| crystal | symmetry | system | functional | result |
|---|---|---|---|---|
| monoclinic Nb₂Hf₂CN₂ | C2 | substitutional B on the C site (B_C), site fraction 1/5 | DFT (r2SCAN) | density of states N(E) averaged over approximately E_F ± 0.4 eV 0.417 states/eV per atom |
| NiSi2 | Fm-3m | (311) surface, 14.6 Å film | DFT (PBEsol) | E_surf 1.5 J m⁻² |
| rhombohedral CoI₃ | R3̄ | sheet, 3-layer-thick film | r²SCAN+rVV10 | cleaving energy 0.3 J m⁻² |
| Cd3Zn2SeTe4 | R3m | - | rev-vdW-DF2 | average electron effective mass 0.05 m_e |
| cubic Ti₃ZrN | Pm3̄m | neutral Zr vacancy (V_Zr), calculated in a cell of 35 atoms | DFT (r2SCAN) | average outward breathing displacement of the defect's nearest neighbours 0.004 angstrom; largest displacement of a host atom 0.057 angstrom |
| β-NaFeO2-type magnesium silicon nitride | - | substitutional Ir on the Si site (Ir_Si), site fraction 1/8 | DFT (PBEsol) | net spin magnetic moment per cell 1 μB; highest spin magnetic moment among all atomic sites 0.350 μB |
| NaCl-type indium phosphide | - | substitutional Hf on the In site (Hf_In), with 6.25% hafnium | r²SCAN+rVV10 | density of states N(E) averaged over approximately E_F ± 0.4 eV 0.399 states/eV per atom |
| hexagonal W₃Ta₃Si₂Ge | P6̄2m | - | DFT (r2SCAN) | density 14.48 g/cm3; average nearest-neighbor distance 2.582 angstrom; lattice parameter a 6.964 angstrom; unit-cell parameter c 3.340 angstrom; mean bond length at the Si site for 6-fold coordination 2.645 angstrom; mean bond length at the Ge site for 6-fold coordination 2.490 angstrom |
| (101̄0) hexagonal Ni₆Ge₂Si surface | P6̄2m | 22.2-Å-thick slab | hybrid DFT (HSE06) | theoretical band gap E_g 0.0 eV |
| trigonal Zn₂TlCsSb₂ | P3̄m1 | - | DFT (PBEsol) | elastic stiffness c33 30.94 GPa; elastic stiffness c44 14.36 GPa; VRH Poisson's ratio 0.264; longitudinal wave speed c_L in a polycrystal 2.915 km/s; polycrystalline transverse sound velocity 1.651 km/s; Debye temperature Θ_D from the average sound velocity 173.5 K |
| orthorhombic SnMgKCsS₄ | I222 | - | DFT (PBEsol) | average electron effective mass 0.36 m_e |
| orthorhombic W₃Ta | Immm | - | EAM (force field) | softest optical mode frequency at q = 0 (negative if unstable) 117.4 1/cm |
| hexagonal InHf₄C₂As | P6̄m2 | neutral In self-interstitial (Inᵢ), calculated in a cell of 32 atoms | HISS | density of states N(E) averaged over approximately E_F ± 0.4 eV 0.178 states/eV per atom |
| SrNiRuGe2 | F222 | - | SOGGA | V/N 18 A^3/atom |
| Ga₃Co₂RhZr₃ | - | (10-10) film, approximately 12 Å thick, indexed in the unit cell of the ordered structure | optB88-vdW | density of states N(E) averaged over approximately E_F ± 0.2 eV 0.713 states/eV per atom |
| tetragonal HgAg₂O₄ | I4₁/a | neutral O self-interstitial (Oᵢ), calculated in a cell of 28 atoms | hybrid DFT (HSE06) | theoretical maximum gap around the Fermi energy 1.823 eV; theoretical HOMO-LUMO gap 1.823 eV |